First-principles data

| Compound | Symmetry | Case | Theory | Result |
|---|---|---|---|---|
| Zr₄VMo₅Ir₂ | Amm2, No. 38 | +1.2% shear strain between [100] and [001] | r2SCAN meta-GGA | density of states within about 0.4 eV of the Fermi level 0.761 states/eV per atom; energy relative to the unstrained cell 0.510 meV/atom; shear stress 0.770 GPa |
| GaAl₄As₂Sb₃ | I-4m2, No. 119 | -1% biaxial strain in the (001) plane | r²SCAN+D4 | volume 26.2 Å³ per atom |